First-principles data

When a vacancy on the O sublattice complexed with Si at the Hf position in baddeleyite-type hafnium(IV) oxide (charge +1, spin 1/2, on the O site with 3 Hf at a mean 2.08 Å, about C1 symmetry, nucleus: O with 4 Hf at 2.16 to 2.29 Å, 5.89 Å from the atom with the most spin) is calculated with PBEsol on HSE06 geometries (remark: this charge is never the stable one), the ¹⁷O hyperfine coupling (A_xx + A_yy + A_zz)/3 is -21.6 MHz, the axial component of the ¹⁷O hyperfine tensor, (A∥ − A_iso)/2 is -1.48 MHz, the ¹⁷O nuclear quadrupole coupling e²Qq/h is -1.26 MHz and the N↑ − N↓ in the atom's Voronoi cell is 0.015 electrons.

We ran HSE on interstitial Ir in alpha-quartz silicon(IV) oxide (P3221) (charge +1, spin 1, about C2 symmetry, nucleus: O with 2 Si at 1.61 Å, 3.45 Å from the atom with the most spin, mean of 2 alike) and found that its ¹⁷O hyperfine coupling (A_xx + A_yy + A_zz)/3 is -1.13 MHz, its axial component of the ¹⁷O hyperfine tensor, (A∥ − A_iso)/2 is -0.54 MHz, its ¹⁷O nuclear quadrupole coupling e²Qq/h is -5.40 MHz, its quadrupolar asymmetry parameter η_Q is 0.16, its N↑ − N↓ in the atom's Voronoi cell is 0.008 electrons and its atomic p spin population ρ_p (PAW sphere) is 0.003 electrons.